DFT results

When free-standing monolayer WSi2N4 is calculated with HSE06 (remark: such values missed their lab check), the valence band edge position relative to vacuum is -5.48 eV. We ran HSE06 on free-standing monolayer 2H-WS2 (remark: such values missed their lab check) and found that its valence band edge position relative to vacuum is -6.11 eV. When free-standing monolayer 2H-WTe2 is calculated with rev-vdW-DF2 (remark: such values missed their lab check), the valence band edge position relative to vacuum is -4.90 eV. We ran HSE06//r²SCAN+rVV10 on fluorinated wurtzite ZnO(0001), with 5.6 bridging F per nm² (remark: the slab has an unscreened polarization field; a thin slab's edges, which may be those of its other face) and found that its valence band edge position vs. vacuum is -7.65 eV and its E_CBM (vs. vacuum) is -4.71 eV. We ran r²SCAN+rVV10 on InP(100)-(2×2), ending in P dimers with one H each (remark: a thin slab's edges, which may be those of its other face) and found that its valence band edge position vs. vacuum is -4.93 eV and its E_CBM (vs. vacuum) is -3.90 eV. We ran r²SCAN+rVV10 on β-Si3N4(10-10) with 4.5 NH2 and 4.5 NH per nm² (remark: a thin slab's edges, which may be those of its other face) and found that its valence band edge position vs. vacuum is -4.80 eV. When free-standing monolayer 2H-MoTe2 is calculated with r²SCAN+rVV10 with spin–orbit coupling (remark: such values missed their lab check), the valence band edge position relative to vacuum is -4.95 eV. We ran r²SCAN+rVV10 on free-standing monolayer 1T-PtSe2 (remark: such values missed their lab check) and found that its valence band edge position relative to vacuum is -5.95 eV. When hydroxylated α-Al2O3(0001), with 5.1 terminal OH and 5.1 bridging OH per nm² is calculated with r²SCAN+rVV10 (remark: a thin slab's edges, which may be those of its other face), the valence band edge position vs. vacuum is -7.48 eV and the E_CBM (vs. vacuum) is -1.74 eV. We ran HSE06//r²SCAN+rVV10 on bare GaSb(110) (remark: a thin slab's edges, which may be those of its other face) and found that its valence band edge position vs. vacuum is -4.83 eV and its E_CBM (vs. vacuum) is -3.83 eV. When free-standing monolayer 1T-PtS2 is calculated with r²SCAN+rVV10 with spin–orbit coupling (remark: such values missed their lab check), the valence band edge position relative to vacuum is -6.60 eV. We ran HSE06//r²SCAN+rVV10 on α-quartz SiO2(10-10) with 7.6 vicinal silanols per nm² (remark: a thin slab's edges, which may be those of its other face) and found that its valence band edge position vs. vacuum is -9.40 eV and its E_CBM (vs. vacuum) is -1.85 eV. We ran r²SCAN+rVV10 on Ge(100)-(2×1), with one SH and one H on each dimer, and every SH on the same side of the row (remark: a thin slab's edges, which may be those of its other face) and found that its valence band edge position vs. vacuum is -5.37 eV and its E_CBM (vs. vacuum) is -4.07 eV. We ran r²SCAN+rVV10 on monolayer 1T-HfS2 (remark: a thin slab's edges, which may be those of its other face) and found that its valence band maximum relative to the vacuum level is -6.71 eV and its conduction band minimum relative to the vacuum level is -5.08 eV. We ran HSE06//r²SCAN+rVV10 on Si(111), with one CH3 on each top Si atom (remark: a thin slab's edges, which may be those of its other face) and found that its valence band edge position vs. vacuum is -4.22 eV and its E_CBM (vs. vacuum) is -2.56 eV. We ran HSE06//r²SCAN+rVV10 on GaAs(100)-(2×2), ending in As dimers with one H each (remark: a thin slab's edges, which may be those of its other face) and found that its valence band edge position vs. vacuum is -5.13 eV and its E_CBM (vs. vacuum) is -3.41 eV.